DFT results

Task: estimate the LDA result for SrMg2Bi2 (space group P-3m1) (on the lattice of CaMg2Bi2).
Answer: C33 79.16 GPa, C44 34.08 GPa, Hill-averaged Poisson ratio 0.264, longitudinal sound velocity v_l (polycrystalline) 3.759 km s⁻¹, aggregate shear-wave velocity V_S 2.130 km s⁻¹ and Debye characteristic temperature from elastic data 230.3 K

Q: What does rev-vdW-DF2 give for ordered W0.5Mo0.5Te2 (space group P-6m2, hexagonal)?
A: The C33 is 46.86 GPa, the C44 is 20.86 GPa and the Hill-averaged Poisson ratio is 0.185.

Q: What does PBE+D3(BJ) give for the lead tin iodide PbSnI6 (space group R3, rhombohedral)?
A: The C33 is 20.58 GPa, the C44 is 5.48 GPa and the Hill-averaged Poisson ratio is 0.301.

Q: What does GGA-PBE give for ordered CuIn0.5Al0.5O2 (space group P-3m1, trigonal)?
A: The C33 is 407.5 GPa and the C44 is 25.45 GPa.